Calculated properties

8-formula-unit perovskite SrZrO$_{3}$ cell containing 1 Bi and 1 Na in place of Sr atoms, lowest arrangement found, stress-free, space group P1, pseudocubic axes a ≤ b ≤ c | DFT (PBEsol) (remark: not checked against measurements; functionals give different space groups; includes local shifts around the defects) | average Zr polar off-centering along a 0.020 Å | average Zr polar off-centering along b 0.022 Å | average Zr polar off-centering along c 0.021 Å
perovskite SrZrO$_{3}$ supercell of 8 formula units with 1 Zr replaced by Sr and 1 O removed, lowest arrangement found, stress-free, space group P1, pseudocubic axes a ≤ b ≤ c | r2SCAN+rVV10 (remark: not checked against measurements; includes local shifts around the defects) | average Zr polar off-centering along a 0.061 Å | average Zr polar off-centering along b 0.016 Å | average Zr polar off-centering along c 0.035 Å